Q: What does r2SCAN+rVV10 give for the reaction N-H* + RuO4 → N-RuO3(OH)* on (0001) surface of β-Si3N4 bearing 6.0 Si-H bonds and 6.0 NH groups per square nanometer (1.50 nm² of surface per supercell)?
A: The H-O distance at the transition state (a bond that the reaction forms) is 0.98 Å, the Ru-N distance at the transition state (a bond that the reaction forms) is 2.73 Å, the N-H distance at the transition state (a bond that the reaction breaks) is 2.03 Å and the lower bound on the transition state's imaginary frequency is 30 cm-1.

Q: What does r2SCAN+rVV10 give for the reaction C5H9O2* + H* → tBuCOOH at a full inhibitor layer of pivalic acid (bound by tBuCOOH + OH* → C5H9O2* + H2O; 3.6 per nm²) on amorphous Al2O3 with 7.2×10¹⁴ OH/cm² (1.11 nm² of surface per supercell) (remark: one patch of a glass that a learned potential made; the slab has a lower form)?
A: The H-O distance at the transition state (a bond that the reaction forms) is 1.29 Å, the O-H distance at the transition state (a bond that the reaction breaks) is 1.15 Å, the O-Al distance at the transition state (a bond that the reaction breaks) is 2.38 Å, the lower bound on the transition state's imaginary frequency is 526 cm-1 and the zero-point correction to the activation barrier is -0.13 eV.

Task: estimate the r2SCAN+rVV10 result for the reaction O-H* + SiMe(OMe)3 → O-SiMe(OMe)2* + MeOH (first ligand exchange) on SiO2(101) surface (α-cristobalite) bearing 4.9 OH/nm² as single silanols (slab model with a 1.63 nm² lateral cell).
Answer: H-O distance at the transition state (a bond that the reaction forms, shorter of two) 1.21 Å, H-O distance at the transition state (a bond that the reaction forms, longer of two) 1.29 Å, Si-O distance at the transition state (a bond that the reaction forms) 1.70 Å, O-H distance at the transition state (a bond that the reaction breaks, shorter of two) 1.14 Å, O-H distance at the transition state (a bond that the reaction breaks, longer of two) 1.19 Å and Si-O distance at the transition state (a bond that the reaction breaks) 1.81 Å

Task: estimate the r2SCAN+rVV10 result for the reaction butanal → C4H7O* + H* (as an enolate) on amorphous TiO2 with 4.1×10¹⁴ OH/cm² (1.46 nm² of surface per supercell) (remark: one patch of a glass that a learned potential made).
Answer: H-O distance at the transition state (a bond that the reaction forms) 1.24 Å, O-Ti distance at the transition state (a bond that the reaction forms) 1.98 Å, C-H distance at the transition state (a bond that the reaction breaks) 1.41 Å and lower bound on the transition state's imaginary frequency 969 cm-1

Q: What does r2SCAN+rVV10 give for the reaction RuCp2 → C10H9Ru* + H* (by C-H scission; RuCp2 = bis(cyclopentadienyl)ruthenium) on Cu2O(100) model of the Cu native oxide, with 5.6 bridging OH sites per nm² (1.43 nm² of surface per supercell)?
A: The H-O distance at the transition state (a bond that the reaction forms) is 1.30 Å, the C-Cu distance at the transition state (a bond that the reaction forms) is 2.01 Å, the C-H distance at the transition state (a bond that the reaction breaks) is 1.34 Å and the lower bound on the transition state's imaginary frequency is 1156 cm-1.

Q: What does r2SCAN+rVV10 give for the reaction tBuCOOH → O2CtBu* + H* (by O-H scission; tBuCOOH = pivalic acid) on amorphous HfO2 with 6.7×10¹⁴ OH/cm² (1.19 nm² of surface per supercell) (remark: an unconfirmed saddle; one patch of a glass that a learned potential made; other bonds change too)?
A: The H-O distance at the transition state (a bond that the reaction forms) is 1.33 Å, the O-Hf distance at the transition state (a bond that the reaction forms) is 3.81 Å, the O-H distance at the transition state (a bond that the reaction breaks) is 1.12 Å and the lower bound on the transition state's imaginary frequency is 73 cm-1.